| Formula | Symmetry | System | Method | Result |
|---|---|---|---|---|
| ordered Ag2ZnIn0.5Ga0.5 | Cmmm | -0.75% [001] uniaxial strain | r2SCAN | D(E) averaged from about 0.2 eV below to about 0.2 eV above E_F 0.276 states/eV per atom; total energy per atom referenced to zero strain 0.229 meV/atom; σ (uniaxial, tension positive) -0.471 GPa |
| B19 MoIr | - | -2% [001] uniaxial strain | r2SCAN+SOC | D(E) averaged from about 0.2 eV below to about 0.2 eV above E_F 0.645 states/eV per atom; mean Fermi speed 5.674 10⁵ m/s; σ (uniaxial, tension positive) -10.32 GPa |
| PtRh3 | Pmm2 | - | HSE12s | D(E) averaged from about 0.2 eV below to about 0.2 eV above E_F 1.217 states/eV per atom; mean Fermi speed 4.176 10⁵ m/s |
| ZrCo2P2 | P-3m1 | at p = 3 GPa | LDA | D(E) averaged from about 0.2 eV below to about 0.2 eV above E_F 0.801 states/eV per atom |
| γ-MoC | P-6m2 | +2% biaxial strain in the (0001) plane | LDA | D(E) averaged from about 0.2 eV below to about 0.2 eV above E_F 0.218 states/eV per atom; mean Fermi speed 5.715 10⁵ m/s; total energy per atom referenced to zero strain 20.13 meV/atom; ⟨σ_∥⟩ (tension positive) 15.55 GPa |
| YAuCuSi2 | I-4m2 | - | HSE06 | D(E) averaged from about 0.2 eV below to about 0.2 eV above E_F 0.166 states/eV per atom; Hill shear modulus 72.43 GPa; modulus of elasticity (Hill average) 181.7 GPa; elastic stiffness constant C11 205.2 GPa; elastic stiffness constant C12 64.68 GPa; elastic stiffness constant C13 86.97 GPa |
| Sn4CGe3 | Amm2 | - | PBEsol | D(E) averaged from about 0.2 eV below to about 0.2 eV above E_F 0.260 states/eV per atom |
| TaRu2 | P-6m2 | - | WC | D(E) averaged from about 0.2 eV below to about 0.2 eV above E_F 1.016 states/eV per atom |